the reaction Ru(PF2)2(PF3)2* → Ru(PF2)2(PF3)* + PF3* on Ru(0001) by harmonic transition-state theory on RPBE//rev-vdW-DF2 → log10 of the forward rate constant in s⁻¹ (200 °C) 3.9, log10 of the forward rate constant in s⁻¹ (300 °C) 5.4, log10 of the forward rate constant in s⁻¹ (400 °C) 6.5
O vacancy near the interface of a-Al2O3 on In2O3(001) in the bixbyite (Ia-3) structure, 4.8 Å into the bixbyite In2O3 from interface 2, total charge 0, reaction: the O vacancy + H2 → 2 H on its cations by HSE (remark: one path at one site in one model; not checked against measurements) → energy of the initial state relative to the neutral site alone and H2 in the gas 1.43 eV, energy of the transition state relative to the neutral site alone and H2 in the gas 2.12 eV, energy of the final state relative to the neutral site alone and H2 in the gas 0.64 eV
amorphous In-Ga-Zn-O (In:Ga:Zn = 5:1:6), In atom (bonded to 6 O; 3.70 Å from the defect) at an O vacancy (charge +2; the missing O was bonded to 2 In and 2 Zn; nearest metals Zn at 1.9 Å, In at 2.2 Å, In at 2.3 Å, Zn at 2.6 Å and Ga at 3.2 Å) by HSE06 on r²SCAN geometries (remark: such values missed their lab check, which had only other elements; a learned potential made the glass) → quadrupole coupling C_Q of ¹¹⁵In -143 MHz
bare (110) face of tungsten, reaction [C5H7O2]* + Mo(MeCp)(CO)2(NO) → [C5H7O2]Mo(MeCp)(CO)(NO)* + CO (Mo(MeCp)(CO)2(NO) = dicarbonyl(methylcyclopentadienyl)(nitrosyl)molybdenum) at a full inhibitor layer of acetylacetone (enol) (bound by Hacac → C5H7O2* + ½ H2; 2.7 per nm²), 1.48 nm² surface unit cell, gas-phase pressure of 10 Pa by transition-state theory on optB88-vdW//r²SCAN+rVV10 (remark: not checked against measurements; a spectator ligand has slipped on or left its metal; an unconfirmed saddle; the separated products may be too high; with estimated vibrations) → log10 of the net rate per site in s⁻¹, ignoring competing reactions (150 °C) -27.3, log10 of the net rate per site in s⁻¹, ignoring competing reactions (250 °C) -23.1, log10 of the net rate per site in s⁻¹, ignoring competing reactions (350 °C) -20.2
the gas-phase dissociative ionization e⁻ + SiMe3(OiPr) → SiMe2(OiPr)⁺ + CH3 + 2 e⁻ by PBE0-D3(BJ)//ωB97X-D3(BJ) (remark: not checked against measurements) → thermochemical threshold energy at 0 K 9.69 eV
amorphous Al2O3 with 7.2 OH per nm², reaction O-H* + HBpin → O-B(pin)* + H2 (HBpin = pinacolborane), 1.11 nm² cell by rev-vdW-DF2//r²SCAN+rVV10 (remark: not checked against measurements; one patch of a glass that a learned potential made; other bonds change too; the slab has a lower form) → reaction energy (from the separated reactants to the adsorbed products) -1.61 eV, reaction energy (from the separated reactants to the separated products) -1.51 eV, desorption energy of the gaseous product 0.10 eV
CaPdAl (space group Pbcm), r2SCAN structure, axes c < a < b by GGA-PBEsol → ballistic conductance per area (across the (111) plane) 0.368 ×10¹⁵ S/m²
(101) surface of tetragonal (P42/nmc) HfO2, indexed on the primitive cell, with water at a chemical potential of -1.5 eV from a free molecule's energy at 0 K, lowest termination found by r²SCAN+rVV10 (remark: not checked against measurements) → water coverage 2.2 H2O per nm²
Mg in place of one Ni atom 0.3 Å below the Ni/Si-terminated NiSi(111) surface, axes b < a < c, Mg relaxes off the site by rev-vdW-DF2 (remark: this method missed its lab check on pure metals) → substitution energy (Mg taken from solid Mg, Ni returned to ferromagnetic solid Ni) 0.60 eV, segregation energy (from the like site 4.0 Å deep, negative if this site is favored) -1.84 eV
surface reaction MoOCl2_ads → MoOCl_ads + Cl_ads on single-crystal Mo(110) by r²SCAN+rVV10//rev-vdW-DF2 (remark: the same calculation in rev-vdW-DF2 missed its lab check) → activation barrier from the adsorbed reactant 0.07 eV
polar orthorhombic (Pca21) HfO2 with 6.25% Si on the cation sites, the dopants filling adjacent cation planes in turn, normal to the b axis, variable-cell relaxation to zero stress, Hf30Si2O64 supercell by GGA-PBEsol (remark: not checked against measurements; uncertain, as one strain is very soft) → Hill bulk modulus 201 GPa, Hill shear modulus 92 GPa
a-InGaZnO4 model prepared by cooling at 3 K/ps, O atom (neighbours Ga at 1.79 Å (which has 3 O), In at 2.14 Å (5 O), In at 2.25 Å (6 O); 1.99 Å from the defect) at an O vacancy (charge +2; the missing O was bonded to 1 In and 2 Ga; nearest metals Ga at 2.2 Å, In at 2.5 Å, Ga at 2.7 Å, Ga at 3.2 Å and In at 3.7 Å) by r²SCAN (remark: not checked against measurements; a learned potential made the glass; includes a lasting rearrangement of the glass; without the cell's charged background, about 0.2 eV higher per unit of positive charge; with the core hole its sign may differ) → initial-state O 1s binding-energy shift (relative to its element's mean in the defect-free film) 0.45 eV, initial-state O 1s binding-energy shift (relative to the same atom without the defect) 1.02 eV
Ir(111), with a quarter layer of O in fcc hollows (2×2), O atom (bonded to C; accepting an H bond from O) of intact adsorbed acetylacetone (enol), coverage 0.98 per nm² by r²SCAN on r²SCAN+rVV10 geometries (remark: a bond of the surface opens) → Bader charge of O (ground state) -1.17 e, Bader charge of O (with the core hole, counting its charge) -0.73 e, adsorbate's gain of Bader electrons with the core hole (which overstates the charge transfer) 0.65
the reaction Cu(hfac)* + H* → Cu* + Hhfac* on Cu(111), Hhfac: hexafluoroacetylacetone (enol), hfac: hexafluoroacetylacetonate by rev-vdW-DF2 (remark: the saddle has no imaginary mode on a rigid slab; the saddle is only one stage's, and another may be higher; DFT didn't follow the whole path) → Cu-O distance in the transition state (breaking bond) 3.36 Å, O-H distance in the transition state (forming bond) 0.98 Å, net Bader charge on the adsorbate in the transition state -0.77 e, zero-point correction to the forward barrier 0.06 eV
AlN(10-10), with one NH2 on each top Al and one H on each top N, after replacing 1.1 NH2 per nm² by F, periodic surface cell, 0.93 nm² in area by r²SCAN+rVV10 (remark: from a provisional projection) → mean ICOHP of the intact back bonds to N before the modification (surface Al bonded to 1 F of the added atoms) -5.41 eV, mean ICOHP of the intact back bonds to N after the modification (surface Al bonded to 1 F of the added atoms) -5.62 eV
CH3CH2C on Al-terminated Al3Ti(110) by rev-vdW-DF2 (remark: this method missed its lab check) → formation energy (against CH4(g) and H2(g)) 2.42 eV
am-In2O3, In atom (bonded to 5 O; 2.90 Å from the defect) at an O vacancy holding one H (charge +1; as H on metal; the missing O was bonded to 3 In; nearest metals In at 1.9 Å, In at 2.0 Å, In at 2.9 Å, In at 3.6 Å and In at 3.7 Å) by HSE06 on r²SCAN geometries (remark: such values missed their lab check, which had only other elements; a learned potential made the glass) → quadrupole coupling C_Q of ¹¹⁵In -276 MHz
wurtzite-structure GaN containing 6.25 at.% magnesium and 2.08 at.% tungsten relative to total cations, zero stress, one Ga44Mg3WN48 special quasirandom structure (SQS), single-domain by HSE (remark: not checked against measurements) → piezoelectric constant e33 0.80 C/m², piezoelectric constant e31 -0.42 C/m², piezoelectric constant e15 -0.27 C/m², piezoelectric constant e31,f of a clamped film -0.63 C/m²
TiN(100), starting from the clean surface, with 1.4 N per nm² each exchanged for 2 O, periodic surface cell, 0.71 nm² in area by RPBE//r²SCAN+rVV10 (remark: a rebuilt layer, which a real surface needn't reach) → work function 3.90 eV, change in work function from the unmodified surface 1.26 eV
a shorted capacitor of wurtzite GaN (0001) between Ta(110) electrodes, 8 cation planes thick, bcc Ta strained to fit the film, single domain by r²SCAN+rVV10 (remark: not checked against measurements; an interface reacted) → out-of-plane strain in the film's middle (relative to the bulk at the same in-plane lattice) 0.1 %
amorphous TiO2 with 4.1 OH per nm², reaction Ru(C6H6)(chd) → Ru(C6H6)* + chd (Ru(C6H6)(chd) = (benzene)(1,3-cyclohexadiene)ruthenium), 1.46 nm² cell by r²SCAN+rVV10 (remark: not checked against measurements; its electronic state is in doubt; one patch of a glass that a learned potential made; other bonds change too) → reaction energy (from the separated reactants to the separated products) 1.38 eV
CF3(ads) on a-SiO2, OH site density 4.1 /nm², 0.69 intact molecules per nm² by r²SCAN+rVV10 (remark: this method missed its lab check; one small patch, and a learned potential made the glass; the surface is metastable, as it has a lower form; at best metastable, as a reacted form is lower in r2SCAN+rVV10) → adsorption energy (negative if bound) -0.36 eV
aluminum–ruthenium neutral-atom pair in isolation, lowest electronic state found, relative to the separated-atom limit by scalar-relativistic r²SCAN (remark: not checked against measurements) → interaction energy (0.2 Å apart) 10432.0 eV, interaction energy (0.25 Å apart) 6392.9 eV, interaction energy (0.3 Å apart) 4180.6 eV, interaction energy (0.35 Å apart) 2895.2 eV, interaction energy (0.4 Å apart) 2082.9 eV, interaction energy (0.45 Å apart) 1501.6 eV
reaction Co(tmeda)Cl2* + SiH3* → Co(tmeda)Cl* + SiH3Cl* on Co/Si-terminated CoSi(100), tmeda: tetramethylethylenediamine by RPBE//rev-vdW-DF2 (remark: the barrier may be far too high, as the path may not begin at the reactant's lowest pose) → activation barrier from the separately adsorbed reactants 0.58 eV
initially bare wurtzite ZnO(10-10), after replacing 8.9 O per nm² by S, 1.34 nm² cell by r²SCAN+rVV10 (remark: a rebuilt layer, which a real surface needn't reach; from a provisional projection) → mean ICOHP of the intact back bonds to O before the modification (lifted surface Zn bonded to 2 S of the added atoms) -2.42 eV, mean ICOHP of the intact back bonds to O after the modification (lifted surface Zn bonded to 2 S of the added atoms) -2.51 eV
Si, point defect Re_Si, lowest formation energy configuration for each q by DD-r²SCAN → transition level above valence band (+1/0) 0.03 eV, pressure coefficient of the transition level's height above the valence band (+1/0) -9 meV/GPa, pressure coefficient of the transition level's depth below the conduction band (+1/0) -8 meV/GPa [experiment: Si (Fd-3m): defect level below the conduction band 0.35 eV (single crystal, for Re, donor, DLTS)]
gas-phase reaction Hf(OMe)4(OH2) → Hf(OMe)4 + H2O by a collision-limit estimate on ωB97M-V//PBE0-D3(BJ) (remark: not checked against measurements; at the collision or kT/h limit) → log10 of an upper bound on the high-pressure rate constant in s⁻¹ (400 °C) 13.1
amorphous Ga-Zn oxide (Ga:Zn = 5:1), O atom (bonded to 3 Ga; 2.51 Å from the defect) at interstitial H (charge -1; as H on metal; nearest metals Ga at 1.7 Å, Ga at 2.0 Å, Ga at 2.2 Å, Ga at 2.7 Å and Ga at 2.9 Å) by LAK on r²SCAN geometries (remark: such values missed their lab check; a learned potential made the glass; usually not the lowest form at this charge) → quadrupole coupling C_Q of ¹⁷O 4.57 MHz
InP (space group F-43m), ordered alloy with Ga on 1 of 8 In sites, neutral In7GaP8 cell of symmetry F-43m, in shear on (111) along [11-2], other stresses relaxed by RPBE (remark: not checked against measurements; earlier instabilities weren't tested) → ideal shear strength (first peak of the true stress) 4.55 GPa, engineering shear strain at the peak stress 38.5 %, change in the ideal shear strength from the pure host's 3.3 %
Al2SiO5 in non-crystalline form, reaction Si-O + HF → Si-F + H-O of one molecule with one Si-O bond, scission of a representative 1.63 Å bond, with 4 O around the attacked silicon and 2 Si subtending 170° at the leaving oxygen by PBE0-D3(BJ) on r²SCAN+rVV10 geometries (remark: not checked against measurements; a learned potential made the glass; other bonds change too; the search is unsure in glasses with a metal) → energy of the molecule beside the bond before it reacts (relative to the free gas and the empty glass) -0.27 eV
N at a subsurface interstitial site of the Al/Sc-terminated Al3Sc(111) surface, weakest-bound N at 4.6 atoms/nm² (4/cell), most stable subsurface site at depth ≤ 2.15 Å, others still adsorbed by rev-vdW-DF2 → vibrational frequency of N in the fixed host (lowest of three modes) 483 cm⁻¹, vibrational frequency of N in the fixed host (middle of three modes) 504 cm⁻¹, vibrational frequency of N in the fixed host (highest of three modes) 521 cm⁻¹
substitutional hydrogen on an oxygen site, H_O, in amorphous indium gallium zinc oxide (In:Ga:Zn = 3:1:2) by HSE (remark: a learned potential made the glass; not checked against measurements; in r2SCAN it would probably ionise first at some sites) → standard deviation over sites of the lowest single-hop barrier (charge +1, from H on metal to a hydroxyl) 0.44 eV, standard deviation over sites of the lowest single-hop barrier (charge +1, H moves among the metals) 0.46 eV